Computed values

[HISS] H interstitial at SiO2/polar Al0.25Ga0.75N interfaces, 0.0 Å into the amorphous SiO2 from interface 2, the N face, (000-1), of Al0.25Ga0.75N against SiO2, bonded to 1 O at charge +1, bonded to 1 N at charge -1 (remark: one site in one model; a metastable level in HSE06; the H stays a proton, with its electrons on the stack's own atoms; the same calculation in HSE06 missed its lab check): E(0/-1) − E_V, with E_V of Al0.25Ga0.75N = 3.56 eV
[TASK] N_3≡Mg configuration, Mg substituting for the dangling-bond Ga, near the interface of Si3N4 on the polar Al0.25Ga0.75N faces, in Al0.25Ga0.75N, 0.6 Å from the metal-polar Al0.25Ga0.75N(0001)/Si3N4 interface (no. 1) (remark: one site in one model; a metastable level in HSE06; the defect moves or rebonds away from this site; the same calculation in HSE06 missed its lab check): E(-1/-2) − E_V, with E_V of Al0.25Ga0.75N = 2.78 eV
[hybrid DFT (HSE06)] interface-adjacent H interstitial in the Al2O3/Al0.25Ga0.75N(0001) heterostructure, Al2O3/Al0.25Ga0.75N(000-1) (N face) interface 2, 0.9 Å into the Al0.25Ga0.75N, 1 N bonded at q = +1, 2 Al bonded at q = -1 (remark: one site in one model; one charge is only metastable; the H stays a proton, with its electrons on the stack's own atoms; this method missed its lab check): E(+1/0) − E_V, with E_V of Al0.25Ga0.75N = 4.72 eV, trap depth below the Al0.25Ga0.75N conduction band edge, +1/0 transition = -1.01 eV, (+1/0) charge transition level above the a-Al2O3 VBM = 5.75 eV, E_C − E_t (+1/0, a-Al2O3) = -0.31 eV